We ran CCSD(T)//ωB97X-D3(BJ) on the reaction IF$_{6}$(g) + e⁻ → IF$_{5}$⁺(g) + F(g) + 2e⁻ (remark: not checked against measurements) and found that its thermochemical onset at 0 K is 13.49 eV.
We ran CCSD(T)//ωB97X-D3(BJ) on the gas-phase dissociative ionization e⁻ + Si(OMe)(OEt) → Si(OEt) + OCH3⁺ (rearranged) + 2 e⁻ (remark: not checked against measurements) and found that its thermochemical onset at 0 K is 11.95 eV.